Relaxed structures from a DFT study of Ga at the coincidence interface of Cu(111) with N-terminated TiN(111)

They can include metastable forms and reference structures, such as a clean host or a free molecule. Learned potentials proposed many of the starting structures, and made any amorphous part.

A slab (Cu83GaN36Ti27), relaxed in r2SCAN with the first 30 atoms held:
147
Lattice="7.5849 4.3791 0 -7.5849 4.3791 0 0 0 34.14" pbc="T T F"
Ti -0.851 1.46 12.562
Ti -3.37 2.925 12.562
Ti 1.687 2.925 12.562
Ti -5.908 4.39 12.562
Ti -0.851 4.39 12.562
Ti 4.206 4.39 12.562
Ti -3.38 5.839 12.562
Ti 1.677 5.839 12.562
Ti -0.842 7.304 12.562
N -5.062 2.925 13.506
N -0.005 2.925 13.506
N 5.052 2.925 13.506
N -0.005 0.006 13.638
N -2.534 1.465 13.649
N 2.523 1.465 13.649
N -2.534 4.385 13.638
N 2.523 4.385 13.638
N -0.005 5.844 13.649
Cu -1.256 0.756 15.253
Cu -2.558 2.927 15.253
Cu 2.499 2.927 15.253
Cu -6.316 5.093 15.253
Cu -3.784 5.134 15.253
Cu -1.259 5.093 15.253
Cu 1.273 5.135 15.253
Cu 3.798 5.093 15.253
Cu -0.029 7.306 15.253
Cu -5.062 2.925 15.401
Cu -0.005 2.925 15.401
Cu 5.052 2.925 15.401
N -0.005 0.006 6.501
N -2.534 1.465 6.502
N 2.523 1.465 6.502
N -5.062 2.925 6.501
N -0.005 2.925 6.502
N 5.051 2.925 6.501
N -2.534 4.385 6.502
N 2.523 4.385 6.501
N -0.005 5.845 6.502
Ti 0.837 1.466 7.309
Ti -1.691 2.925 7.309
Ti 3.366 2.925 7.309
Ti -4.219 4.385 7.309
Ti 0.837 4.385 7.309
Ti 5.894 4.385 7.309
Ti -1.691 5.845 7.309
Ti 3.366 5.845 7.309
Ti 0.838 7.304 7.309
N -0.848 1.464 8.846
N -3.375 2.925 8.846
N 1.681 2.925 8.846
N -5.905 4.385 8.846
N -0.848 4.385 8.846
N 4.209 4.385 8.846
N -3.376 5.843 8.846
N 1.68 5.844 8.846
N -0.847 7.304 8.846
Ti -0.004 0.004 9.992
Ti -2.533 1.464 9.992
Ti 2.524 1.464 9.992
Ti -5.061 2.924 9.993
Ti -0.005 2.924 9.993
Ti 5.052 2.924 9.994
Ti -2.533 4.384 9.992
Ti 2.524 4.383 9.992
Ti -0.004 5.843 9.992
N 0.838 1.465 11.237
N -1.69 2.924 11.236
N 3.366 2.924 11.236
N -4.219 4.384 11.236
N 0.838 4.384 11.236
N 5.894 4.384 11.236
N -1.69 5.844 11.237
N 3.367 5.844 11.237
N 0.838 7.303 11.236
Cu -0.004 0.007 17.308
Cu -2.532 4.386 17.307
Cu 2.525 4.386 17.309
Cu -1.28 2.197 17.354
Cu 1.266 2.185 17.355
Cu 3.776 2.197 17.355
Cu -5.053 4.396 17.354
Cu 0.003 4.397 17.354
Cu 5.061 4.397 17.355
Cu -1.263 6.565 17.354
Cu 1.248 6.576 17.354
Cu 3.794 6.564 17.354
Cu -2.532 1.468 19.423
Cu -0.005 1.462 19.408
Cu 2.524 1.466 19.423
Cu -6.328 3.658 19.409
Cu -3.791 3.657 19.408
Cu -1.272 3.66 19.409
Cu 1.264 3.659 19.408
Cu 3.786 3.66 19.408
Cu 6.323 3.658 19.408
Cu -2.533 5.842 19.408
Cu -0.005 5.848 19.423
Cu 2.523 5.842 19.408
Cu -1.263 0.74 21.48
Cu 1.262 0.737 21.48
Cu -5.057 2.927 21.472
Cu -2.529 2.929 21.484
Cu -0.002 2.93 21.471
Cu 2.528 2.93 21.476
Cu 5.058 2.93 21.472
Cu -3.792 5.116 21.48
Cu -1.268 5.119 21.481
Cu 1.263 5.12 21.48
Cu 3.792 5.119 21.48
Cu -0.001 7.309 21.484
Cu -3.797 2.198 23.549
Cu -1.268 2.199 23.549
Cu 1.258 2.197 23.537
Cu 3.79 2.197 23.536
Cu -5.061 4.382 23.543
Cu -2.534 4.386 23.549
Cu -0.008 4.389 23.543
Cu 2.523 4.388 23.538
Cu 5.056 4.389 23.544
Cu -1.269 6.577 23.549
Cu 1.26 6.577 23.548
Cu -0.004 0.007 23.55
Cu -2.531 1.468 25.611
Cu 0.002 1.471 25.603
Cu 2.529 1.476 25.595
Cu -6.319 3.664 25.611
Cu -3.793 3.663 25.612
Cu -1.26 3.659 25.611
Cu 1.269 3.658 25.596
Cu 3.788 3.657 25.594
Cu 6.317 3.659 25.611
Cu -2.529 5.85 25.604
Cu 0.003 5.848 25.612
Cu 2.528 5.848 25.605
Cu -1.263 0.742 27.646
Cu -5.056 2.929 27.647
Cu -2.528 2.931 27.649
Cu -1.264 5.121 27.647
Cu 0.001 7.309 27.649
Cu 1.264 0.739 27.659
Cu -0.002 2.931 27.659
Cu 5.059 2.93 27.659
Cu -3.791 5.119 27.66
Cu 1.264 5.122 27.662
Cu 3.794 5.122 27.66
Ga 2.529 2.93 27.863

A slab (Cu83GaN36Ti27), relaxed in r2SCAN with the first 30 atoms held:
147
Lattice="7.5849 4.3791 0 -7.5849 4.3791 0 0 0 34.14" pbc="T T F"
Ti -0.851 1.46 12.562
Ti -3.37 2.925 12.562
Ti 1.687 2.925 12.562
Ti -5.908 4.39 12.562
Ti -0.851 4.39 12.562
Ti 4.206 4.39 12.562
Ti -3.38 5.839 12.562
Ti 1.677 5.839 12.562
Ti -0.842 7.304 12.562
N -5.062 2.925 13.506
N -0.005 2.925 13.506
N 5.052 2.925 13.506
N -0.005 0.006 13.638
N -2.534 1.465 13.649
N 2.523 1.465 13.649
N -2.534 4.385 13.638
N 2.523 4.385 13.638
N -0.005 5.844 13.649
Cu -1.256 0.756 15.253
Cu -2.558 2.927 15.253
Cu 2.499 2.927 15.253
Cu -6.316 5.093 15.253
Cu -3.784 5.134 15.253
Cu -1.259 5.093 15.253
Cu 1.273 5.135 15.253
Cu 3.798 5.093 15.253
Cu -0.029 7.306 15.253
Cu -5.062 2.925 15.401
Cu -0.005 2.925 15.401
Cu 5.052 2.925 15.401
N -0.005 0.006 6.5
N -2.534 1.465 6.5
N 2.523 1.465 6.5
N -5.062 2.925 6.5
N -0.005 2.925 6.501
N 5.051 2.925 6.5
N -2.534 4.385 6.5
N 2.523 4.385 6.5
N -0.005 5.844 6.501
Ti 0.837 1.466 7.309
Ti -1.691 2.925 7.308
Ti 3.366 2.925 7.308
Ti -4.219 4.385 7.308
Ti 0.838 4.385 7.309
Ti 5.894 4.385 7.308
Ti -1.691 5.845 7.309
Ti 3.366 5.845 7.308
Ti 0.837 7.304 7.308
N -0.848 1.464 8.845
N -3.375 2.925 8.846
N 1.681 2.925 8.845
N -5.905 4.385 8.845
N -0.848 4.385 8.845
N 4.209 4.385 8.845
N -3.376 5.844 8.845
N 1.68 5.844 8.846
N -0.847 7.304 8.845
Ti -0.005 0.004 9.991
Ti -2.533 1.464 9.991
Ti 2.524 1.464 9.991
Ti -5.061 2.924 9.993
Ti -0.005 2.924 9.993
Ti 5.052 2.924 9.993
Ti -2.533 4.383 9.991
Ti 2.524 4.384 9.991
Ti -0.004 5.843 9.992
N 0.838 1.465 11.236
N -1.69 2.924 11.236
N 3.366 2.924 11.236
N -4.219 4.384 11.236
N 0.838 4.384 11.236
N 5.894 4.384 11.236
N -1.69 5.844 11.236
N 3.367 5.844 11.236
N 0.838 7.303 11.236
Cu -0.004 0.004 17.308
Cu -2.533 4.385 17.308
Cu 2.524 4.384 17.306
Cu -1.282 2.195 17.353
Cu 1.265 2.183 17.352
Cu 3.775 2.195 17.353
Cu -5.055 4.395 17.354
Cu 0.002 4.396 17.352
Cu 5.059 4.395 17.353
Cu -1.264 6.562 17.354
Cu 1.247 6.574 17.353
Cu 3.793 6.562 17.353
Cu -2.532 1.466 19.422
Cu -0.006 1.46 19.406
Cu 2.523 1.465 19.421
Cu -6.329 3.656 19.407
Cu -3.792 3.655 19.405
Cu -1.272 3.658 19.406
Cu 1.265 3.656 19.402
Cu 3.785 3.658 19.406
Cu 6.321 3.656 19.405
Cu -2.536 5.84 19.407
Cu -0.005 5.844 19.421
Cu 2.523 5.839 19.406
Cu -1.263 0.735 21.479
Cu 1.261 0.73 21.477
Cu -5.057 2.924 21.47
Cu -2.529 2.929 21.479
Cu -0.001 2.926 21.467
Cu 2.527 2.926 21.475
Cu 5.054 2.928 21.47
Cu -3.796 5.115 21.477
Cu -1.271 5.117 21.477
Cu 1.263 5.115 21.475
Cu 3.794 5.117 21.479
Cu -0.003 7.304 21.477
Cu -3.795 2.195 23.544
Cu -1.274 2.191 23.541
Cu 1.257 2.181 23.531
Cu 3.791 2.19 23.54
Cu -5.062 4.377 23.545
Cu -2.539 4.384 23.547
Cu -0.017 4.388 23.531
Cu 2.532 4.388 23.531
Cu 5.054 4.385 23.545
Cu 7.578 4.378 23.547
Cu -1.275 6.576 23.545
Cu 1.258 6.578 23.54
Cu -2.532 1.465 25.613
Cu -0.01 1.45 25.613
Cu -6.324 3.656 25.614
Cu -3.796 3.655 25.612
Cu -1.283 3.656 25.613
Ga 1.26 3.653 25.62
Cu 3.805 3.654 25.612
Cu 6.318 3.654 25.612
Cu -5.052 5.831 25.61
Cu -2.531 5.844 25.614
Cu -0.011 5.858 25.61
Cu 2.533 5.858 25.612
Cu -1.271 0.734 27.659
Cu 1.262 0.735 27.669
Cu -5.06 2.929 27.659
Cu -2.534 2.923 27.659
Cu -0.01 2.921 27.689
Cu 2.533 2.92 27.688
Cu 5.056 2.923 27.659
Cu -3.791 5.113 27.659
Cu -1.268 5.116 27.669
Cu 1.261 5.124 27.688
Cu 3.79 5.115 27.669
Cu -0.003 7.309 27.659
